Within DFT-PBEsol, MgSiSb₂ (P3m1, No. 156) (remark: without LO-TO splitting) is found to have a highest optical phonon frequency at Γ of 352 cm^-1.